compound & system & functional & remark & magnetic moment of the Ni solute [Bohr magnetons] \\
\hline
nickel at the Σ5 [001](310) symmetrical tilt grain boundary in fcc rhodium & occupying Rh lattice sites, 4.38 solutes per nm² & DFT (PBEsol) & the functionals differ on the solute's moment & 0.00 \\